r2SCAN+rVV10 predicts that triclinic C4H7N5O in P-1 has a second-order elastic constant C44 of 12.4 GPa, a second-order elastic constant C55 of 18.0 GPa, a second-order elastic constant C66 of 18.9 GPa, a second-order elastic constant C14 of 2.5 GPa, a second-order elastic constant C15 of -10.6 GPa and a second-order elastic constant C16 of -11.6 GPa.
r2SCAN+rVV10 predicts that monoclinic GaRb5I6 in C2/m has a hull distance of 49 meV/atom, an E_coh of 2.78 eV/atom, a volumetric mass density of 3.77 g/cm3 and a formation enthalpy with spin-orbit coupling of -1.442 eV/atom.